Computed values

orthorhombic ScPd5Au2 in Pbam, No. 55 by r2SCAN meta-GGA -> worst-axis resistivity scaling figure of merit ρ0 × λ 30.1 ×10⁻¹⁶ Ω m²